When the point defect Hᵢ in zinc-blende InP (in the lowest form on its migration path) is calculated with r2SCAN meta-GGA (remark: this method missed its lab check), the defect relaxation volume in charge state +1 at EF = E_VBM is 14.1 Å3 and the relaxation volume in charge state +1 with the Fermi level at the conduction band minimum is 27.8 Å3.

When Ge on P's site in zinc-blende GaP (F-43m) (in its lowest form at each charge) is calculated with DD-r²SCAN (remark: not checked against measurements), the V_rel (q = 0) is 6.2 Å3, the biaxial strain coefficient of the formation energy, (001) plane, tensile strain positive, charge state q = 0 is -40 meV/%, the rate of change of the formation energy with uniaxial-stress tensile strain along [110], q = 0, lowest value over orientations is -40 meV/% and the highest slope of formation energy vs. tensile strain among defect orientations, uniaxial stress along [110], charge 0 is 1 meV/%.

When the point defect Pd_Si in α-quartz O₂Si (in its lowest form at each charge) is calculated with HSE06 hybrid DFT (remark: not checked against measurements), the defect relaxation volume in charge state -1 at EF = E_VBM is 22.2 Å3 and the relaxation volume in charge state -1 with the Fermi level at the conduction band minimum is 5.4 Å3.

When the point defect Pᵢ in cubic Ta (Im3̄m) is calculated with r2SCAN meta-GGA, the ΔV_rel, 216-site supercell is 20.4 Å3, the separation between the defect atom and its nearest Ta neighbour is 2.27 Å and the Q_Bader(P), defect atom is -1.76 e.

When the point defect Snᵢ in alpha-Ge (in the lowest form on its migration path) is calculated with r2SCAN meta-GGA (remark: a rival form or path lies close; this method missed its lab check), the defect relaxation volume in charge state +2 at EF = E_VBM is 35.5 Å3 and the relaxation volume in charge state +2 with the Fermi level at the conduction band minimum is 50.4 Å3.

We ran r2SCAN meta-GGA on the point defect Cu_Hf in zircon-type HfO₄Si (in its lowest form at each charge) (remark: not checked against measurements) and found that its defect relaxation volume in charge state -1 at EF = E_VBM is -1.6 Å3 and its relaxation volume in charge state -1 with the Fermi level at the conduction band minimum is -5.6 Å3.

We ran HSE06 hybrid DFT on Si on Al's site next to a vacancy of Al in alpha-Al2O3 (R-3c) (in its lowest form at each charge) (remark: not checked against measurements) and found that its V_rel (q = 0) is -0.1 Å3.

When the point defect Sb_Ti in anatase O₂Ti (I4₁/amd) (in its lowest form at each charge) is calculated with DD-r²SCAN (remark: not checked against measurements), the defect relaxation volume in charge state +1 at EF = E_VBM is 5.3 Å3, the relaxation volume in charge state +1 with the Fermi level at the conduction band minimum is 5.1 Å3, the ∂E^f/∂ε_biax, (001) plane, tensile ε > 0, q = +1, EF = VBM is -24 meV/% and the formation energy strain slope, uniaxial tension ∥ [100], q = +1, EF − E_VBM = 0 is -9 meV/%.

We ran DD-r²SCAN on the v_O–v_O center in monoclinic HfO₂ (in its lowest form at each charge) (remark: not checked against measurements) and found that its V_rel (q = 0) is -2.3 Å3, its biaxial strain coefficient of the formation energy, (001) plane, tensile strain positive, charge state q = 0 is -3 meV/% and its ∂E_form/∂ε for [100] uniaxial loading with free lateral relaxation, tensile strain positive, charge 0 is 3 meV/%.

When off-center C_Al in cubic AlPt (P2₁3) is calculated with r2SCAN meta-GGA, the ΔV_rel, 216-site supercell is 0.8 Å3, the separation between the defect atom and its nearest Pt neighbour is 2.00 Å, the off-center displacement of the C defect atom is 1.12 Å and the Q_Bader(C), defect atom is -0.67 e.

We ran r2SCAN meta-GGA on interstitial F in NiAl (Pm-3m) (most stable site, F next to 2 Al and 2 Ni) (remark: rough, from a coarse k-mesh) and found that its defect relaxation volume is 13.8 Å3.

When the point defect Ag_C in diamond (C) (in its lowest form at each charge) is calculated with HSE06 hybrid DFT (remark: the spin is unsure), the defect relaxation volume in charge state -1 at EF = E_VBM is 14.2 Å3, the relaxation volume in charge state -1 with the Fermi level at the conduction band minimum is 13.3 Å3, the ∂E^f/∂ε_biax, (001) plane, tensile ε > 0, q = -1, EF = VBM is -732 meV/%, the lowest slope of formation energy vs. tensile strain among defect orientations, uniaxial stress along [110], charge -1, Fermi level at the valence band maximum is -409 meV/% and the max. dE_f/dε over orientations (uniaxial stress ∥ [110], tensile ε > 0, q = -1, EF = E_VBM) is -316 meV/%.

When the point defect Bᵢ in tetragonal AlTi (P4/mmm) (most stable site, B next to 2 Al and 4 Ti) is calculated with r2SCAN meta-GGA (remark: run without spin, though r2SCAN would give the crystal moments; rough, from a coarse k-mesh), the defect relaxation volume is 9.5 Å3.

When the point defect Zn_Ge in rutile GeO₂ (P4₂/mnm) (in its lowest form at each charge) is calculated with DD-r²SCAN (remark: not checked against measurements), the defect relaxation volume in charge state -2 at EF = E_VBM is 7.7 Å3, the relaxation volume in charge state -2 with the Fermi level at the conduction band minimum is -9.0 Å3, the ∂E^f/∂ε_biax, (001) plane, tensile ε > 0, q = -2, EF = VBM is -168 meV/% and the formation energy strain slope, uniaxial tension ∥ [100], q = -2, EF − E_VBM = 0 is -44 meV/%.

We ran HSE06 hybrid DFT on the point defect Ag_Si in 4H-CSi (P6₃mc) (in its lowest form at each charge) (remark: not checked against measurements) and found that its V_rel (q = 0) is 8.7 Å3, its biaxial strain coefficient of the formation energy, (001) plane, tensile strain positive, charge state q = 0 is -226 meV/% and its ∂E_form/∂ε for [100] uniaxial loading with free lateral relaxation, tensile strain positive, charge 0 is -89 meV/%.

When interstitial Ga in InGaZnO4 (P2/m) (with its cations ordered, in its lowest form at each charge) is calculated with r2SCAN meta-GGA (remark: the same atoms are lower as another defect; not checked against measurements), the defect relaxation volume in charge state +3 at EF = E_VBM is 23.8 Å3, the relaxation volume in charge state +3 with the Fermi level at the conduction band minimum is 33.3 Å3, the ∂E^f/∂ε_biax, (001) plane, tensile ε > 0, q = +3, EF = VBM is 244 meV/% and the formation energy strain slope, uniaxial tension ∥ [100], q = +3, EF − E_VBM = 0 is 34 meV/%.

When off-center H_Si in cubic CoSi₂ (Fm3̄m) is calculated with r2SCAN meta-GGA, the ΔV_rel, 192-site supercell is -4.2 Å3, the separation between the defect atom and its nearest Si neighbour is 1.70 Å, the off-center displacement of the H defect atom is 1.07 Å and the Q_Bader(H), defect atom is -0.45 e.

We ran r2SCAN meta-GGA on the point defect Ru_Ni in MnP-type NiSi (Pnma) (remark: not checked against measurements) and found that its defect relaxation volume is 5.4 Å3, its slope of the defect formation energy versus biaxial strain in the (001) plane (tensile positive) is -5 meV/% and its ∂E_form/∂ε for [100] uniaxial loading with free lateral relaxation, tensile strain positive is -33 meV/%.

When the Ge_Ga–v_Ga center in wurtzite GaN (in its lowest form at each charge) is calculated with HSE06 hybrid DFT (remark: not checked against measurements), the V_rel (q = 0) is 1.6 Å3, the biaxial strain coefficient of the formation energy, (001) plane, tensile strain positive, charge state q = 0 is -57 meV/%, the rate of change of the formation energy with uniaxial-stress tensile strain along [100], q = 0, lowest value over orientations is -34 meV/% and the highest slope of formation energy vs. tensile strain among defect orientations, uniaxial stress along [100], charge 0 is 3 meV/%.

We ran r2SCAN meta-GGA on interstitial F in TiSi2 (Fddd) (with a the shortest axis and c the longest) (remark: a host atom left its site as it relaxed) and found that its ΔV_rel, 192-site supercell is 14.9 Å3, its separation between the defect atom and its nearest Si neighbour is 1.73 Å and its Q_Bader(F), defect atom is -0.95 e.

We ran r2SCAN meta-GGA on Zr on Y's site in cubic Y2O3 (Ia-3) (in its lowest form at each charge) (remark: not checked against measurements) and found that its defect relaxation volume in charge state -1 at EF = E_VBM is -0.3 Å3, its relaxation volume in charge state -1 with the Fermi level at the conduction band minimum is -4.7 Å3, its biaxial strain coefficient of the defect formation energy ((001) plane, tensile positive), lowest value over all orientations, charge state -1, Fermi energy at the valence-band edge is -2 meV/%, its maximum dE_f/dε over defect orientations for biaxial tensile strain in the (001) plane, q = -1, EF at the VBM is 5 meV/%, its lowest slope of formation energy vs. tensile strain among defect orientations, uniaxial stress along [110], charge -1, Fermi level at the valence band maximum is -31 meV/% and its max. dE_f/dε over orientations (uniaxial stress ∥ [110], tensile ε > 0, q = -1, EF = E_VBM) is 35 meV/%.

When the point defect Pᵢ in zinc-blende AsGa (F4̄3m) (in the lowest form on its migration path) is calculated with r2SCAN meta-GGA (remark: a rival form or path lies close; this method missed its lab check), the defect relaxation volume in charge state +1 at EF = E_VBM is 26.7 Å3 and the relaxation volume in charge state +1 with the Fermi level at the conduction band minimum is 44.5 Å3.

When the point defect Sᵢ in β-Ga₂O₃ (in the lowest form on its migration path) is calculated with r2SCAN meta-GGA (remark: a rival form or path lies close; not checked against measurements), the defect relaxation volume in charge state +2 at EF = E_VBM is 20.8 Å3 and the relaxation volume in charge state +2 with the Fermi level at the conduction band minimum is 35.2 Å3.

We ran DD-r²SCAN on the point defect Mn_Si in c-Si (in its lowest form at each charge) and found that its defect relaxation volume in charge state -2 at EF = E_VBM is 5.9 Å3, its relaxation volume in charge state -2 with the Fermi level at the conduction band minimum is 11.4 Å3, its ∂E^f/∂ε_biax, (001) plane, tensile ε > 0, q = -2, EF = VBM is -46 meV/% and its formation energy strain slope, uniaxial tension ∥ [110], q = -2, EF − E_VBM = 0 is -22 meV/%.